First-principles data

1. ordered Ge<sub>0.25</sub>Si<sub>0.75</sub> (#115), In<sub>Ge</sub>, an ordered alloy, with the pure elements as reservoirs: HSE06 (remark: not checked against measurements) formation energy with the Fermi level at midgap 1.35 eV, favored charge state for the Fermi level at the gap center -1 e, ΔE<sub>f</sub>(q = 0) with the Fermi energy at the VBM 1.67 eV, ΔE<sub>f</sub>(q = -1) with the Fermi energy at the VBM 1.81 eV
2. amorphous Si3N4 with 4.3 NH2 and 4.3 NH per nm², reaction N-H* + Ru(C6H6)(chd) → N-Ru(C6H6)(chd·H)* (Ru(C6H6)(chd) = (benzene)(1,3-cyclohexadiene)ruthenium) at a full inhibitor layer of acetic acid (bound by AcOH + NH2* → C2H3O2* + NH3; 4.3 per nm²), less one molecule per cell,, 1.16 nm² cell, gas at 10 Pa: transition-state theory on r²SCAN+rVV10 (remark: not checked against measurements; a spectator ligand has slipped on or left its metal; its edge-sharing tetrahedra may be unusually reactive; one patch of a glass that a learned potential made; the product can fall back, so it assumes a further step that takes 1 s; the slab has a lower form; with estimated vibrations) log10 of the net turnover frequency in s⁻¹ at 150 °C, neglecting competing reactions -19.7, log10 of the net turnover frequency in s⁻¹ at 250 °C, neglecting competing reactions -18.9, log10 of the net turnover frequency in s⁻¹ at 350 °C, neglecting competing reactions -18.3